Relaxed structures from a DFT study of CF4 adsorbed on Si(111), with one Cl on each top Si atom

They can include metastable forms and reference structures, such as a clean host or a free molecule. Learned potentials proposed many of the starting structures, and made any amorphous part.

A slab (CCl9F4H9Si54), relaxed in r2SCAN+rVV10 with the first 27 atoms held:
77
Lattice="11.531 0 0 -5.7655 9.9862 0 0 0 28" pbc="T T F"
H 1.921 1.11 5
H 5.765 1.11 5
H 9.609 1.11 5
H 0 4.439 5
H 3.843 4.439 5
H 7.687 4.439 5
H -1.922 7.767 5
H 1.921 7.767 5
H 5.765 7.767 5
Si 1.922 1.11 6.495
Si 5.766 1.11 6.495
Si 9.609 1.11 6.495
Si 0 4.438 6.495
Si 3.844 4.438 6.495
Si 7.687 4.438 6.495
Si -1.922 7.767 6.495
Si 1.922 7.767 6.495
Si 5.766 7.767 6.495
Si 0 0 7.28
Si 3.844 0 7.28
Si 7.687 0 7.28
Si -1.922 3.329 7.28
Si 1.922 3.329 7.28
Si 5.766 3.329 7.28
Si -3.844 6.657 7.28
Si 0 6.657 7.28
Si 3.844 6.657 7.28
Si 0 0 9.628
Si 3.844 0 9.628
Si 7.688 0 9.628
Si -1.921 3.328 9.629
Si 1.922 3.328 9.629
Si 5.766 3.329 9.629
Si -3.843 6.657 9.628
Si 0 6.657 9.628
Si 3.844 6.657 9.628
Si 0.001 2.219 10.418
Si 3.845 2.219 10.415
Si 7.689 2.219 10.415
Si -1.921 5.547 10.415
Si 1.923 5.547 10.415
Si 5.766 5.547 10.415
Si -3.843 8.876 10.414
Si 0.001 8.876 10.414
Si 3.845 8.876 10.415
Si 0.001 2.219 12.774
Si 3.844 2.219 12.77
Si 7.689 2.219 12.77
Si -1.921 5.547 12.769
Si 1.923 5.547 12.77
Si 5.766 5.547 12.771
Si -3.844 8.877 12.769
Si 0.001 8.876 12.768
Si 3.845 8.877 12.769
Si 1.924 1.108 13.543
Si 5.767 1.108 13.539
Si 9.61 1.108 13.543
Si 0.001 4.439 13.543
Si 3.845 4.437 13.541
Si 7.689 4.437 13.541
Si -1.921 7.766 13.537
Si 1.923 7.766 13.537
Si 5.767 7.766 13.541
Cl 1.93 1.105 15.605
Cl 5.768 1.104 15.601
Cl 9.606 1.105 15.605
Cl 0.002 4.445 15.605
Cl 3.845 4.437 15.603
Cl 7.69 4.436 15.603
Cl -1.92 7.766 15.598
Cl 1.924 7.766 15.599
Cl 5.768 7.767 15.603
F -0.012 7.579 18.347
F 1.101 9.433 18.381
F -1.061 9.471 18.352
C 0.003 8.823 18.8
F -0.015 8.81 20.124

A slab (CCl9F4H9Si54), relaxed in r2SCAN+rVV10 with the first 27 atoms held:
77
Lattice="11.531 0 0 -5.7655 9.9862 0 0 0 28" pbc="T T F"
H 1.921 1.11 5
H 5.765 1.11 5
H 9.609 1.11 5
H 0 4.439 5
H 3.843 4.439 5
H 7.687 4.439 5
H -1.922 7.767 5
H 1.921 7.767 5
H 5.765 7.767 5
Si 1.922 1.11 6.495
Si 5.766 1.11 6.495
Si 9.609 1.11 6.495
Si 0 4.438 6.495
Si 3.844 4.438 6.495
Si 7.687 4.438 6.495
Si -1.922 7.767 6.495
Si 1.922 7.767 6.495
Si 5.766 7.767 6.495
Si 0 0 7.28
Si 3.844 0 7.28
Si 7.687 0 7.28
Si -1.922 3.329 7.28
Si 1.922 3.329 7.28
Si 5.766 3.329 7.28
Si -3.844 6.657 7.28
Si 0 6.657 7.28
Si 3.844 6.657 7.28
Si 0 0 9.629
Si 3.844 0 9.629
Si 7.688 0.001 9.628
Si -1.921 3.328 9.629
Si 1.922 3.329 9.629
Si 5.765 3.328 9.629
Si -3.843 6.657 9.629
Si 0 6.657 9.629
Si 3.843 6.657 9.629
Si 0.001 2.219 10.417
Si 3.844 2.219 10.417
Si 7.688 2.219 10.416
Si -1.921 5.547 10.415
Si 1.922 5.547 10.416
Si 5.766 5.547 10.414
Si -3.843 8.876 10.414
Si 0.001 8.877 10.414
Si 3.844 8.877 10.414
Si 0.001 2.219 12.773
Si 3.844 2.219 12.773
Si 7.688 2.22 12.772
Si -1.921 5.547 12.77
Si 1.922 5.548 12.772
Si 5.766 5.547 12.769
Si -3.843 8.876 12.768
Si 0.002 8.877 12.769
Si 3.843 8.877 12.769
Si 1.923 1.107 13.543
Si 5.767 1.109 13.541
Si 9.61 1.109 13.541
Si 0 4.438 13.542
Si 3.845 4.438 13.542
Si 7.688 4.439 13.541
Si -1.92 7.767 13.536
Si 1.923 7.767 13.541
Si 5.766 7.767 13.535
Cl 1.923 1.097 15.605
Cl 5.767 1.109 15.603
Cl 9.611 1.108 15.603
Cl -0.002 4.439 15.604
Cl 3.848 4.439 15.604
Cl 7.688 4.447 15.603
Cl -1.919 7.767 15.597
Cl 1.924 7.767 15.602
Cl 5.761 7.766 15.597
F -3.124 6.311 18.323
F -3.856 8.346 18.294
F 6.307 6.707 18.643
C -3.996 7.154 18.854
F -3.779 7.251 20.156

A slab (CCl9F4H9Si54), relaxed in r2SCAN+rVV10 with the first 27 atoms held:
77
Lattice="11.531 0 0 -5.7655 9.9862 0 0 0 28" pbc="T T F"
H 1.921 1.11 5
H 5.765 1.11 5
H 9.609 1.11 5
H 0 4.439 5
H 3.843 4.439 5
H 7.687 4.439 5
H -1.922 7.767 5
H 1.921 7.767 5
H 5.765 7.767 5
Si 1.922 1.11 6.495
Si 5.766 1.11 6.495
Si 9.609 1.11 6.495
Si 0 4.438 6.495
Si 3.844 4.438 6.495
Si 7.687 4.438 6.495
Si -1.922 7.767 6.495
Si 1.922 7.767 6.495
Si 5.766 7.767 6.495
Si 0 0 7.28
Si 3.844 0 7.28
Si 7.687 0 7.28
Si -1.922 3.329 7.28
Si 1.922 3.329 7.28
Si 5.766 3.329 7.28
Si -3.844 6.657 7.28
Si 0 6.657 7.28
Si 3.844 6.657 7.28
Si 0.001 -0.001 9.628
Si 3.844 0 9.628
Si 7.688 0 9.629
Si -1.921 3.328 9.629
Si 1.922 3.329 9.628
Si 5.766 3.328 9.628
Si -3.842 6.657 9.628
Si 0 6.657 9.629
Si 3.845 6.657 9.628
Si 0.001 2.218 10.414
Si 3.845 2.219 10.414
Si 7.688 2.218 10.416
Si -1.92 5.547 10.416
Si 1.923 5.547 10.414
Si 5.767 5.548 10.414
Si -3.842 8.875 10.414
Si 0.001 8.876 10.416
Si 3.845 8.876 10.415
Si 0.001 2.218 12.769
Si 3.845 2.217 12.769
Si 7.688 2.218 12.771
Si -1.92 5.546 12.772
Si 1.922 5.547 12.769
Si 5.768 5.547 12.769
Si -3.842 8.874 12.769
Si 0.001 8.876 12.772
Si 3.845 8.876 12.771
Si 1.923 1.107 13.537
Si 5.766 1.109 13.542
Si 9.611 1.108 13.541
Si 0.003 4.436 13.542
Si 3.846 4.437 13.535
Si 7.689 4.437 13.542
Si -1.92 7.766 13.542
Si 1.924 7.766 13.542
Si 5.767 7.765 13.541
Cl 1.925 1.107 15.598
Cl 5.761 1.113 15.604
Cl 9.613 1.109 15.603
Cl 0.013 4.432 15.604
Cl 3.854 4.447 15.598
Cl 7.689 4.436 15.604
Cl -1.919 7.766 15.604
Cl 1.924 7.764 15.604
Cl 5.769 7.765 15.602
F 3.783 2.139 18.204
F 1.908 3.216 18.213
C 3.065 3.055 18.835
F 3.725 4.203 18.844
F 2.846 2.663 20.08
